With r²SCAN, we obtain for SrNb2O6 (C2/m) (remark: doubtful) a harmonic mean of the directional hole effective masses of 1.380 m₀.